Calculated properties

| compound | symmetry | case | method | V/N [Å³/atom] |
|---|---|---|---|---|
| Pt<sub>3</sub>Se<sub>4</sub>S<sub>2</sub> | R3 | -2% biaxial strain in the (0001) plane | PBE+D3(BJ) | 19 |